Calculated properties

compound; symmetry; system; theory; calculated electronic band gap [eV]
CrSiTe3; -; nanosheet, +3% biaxial strain in its plane; HSE; 1.3
Mg4GeSiO8; P3m1; +2.25% biaxial strain in the (10-10) plane, other dimensions held; WC; 3.6
ordered HgS0.5Se0.5; P3m1, No. 156; -; mBJ; 0.3
LiYSeTe; P3m1, No. 156; -; GGA-PBEsol; 0.9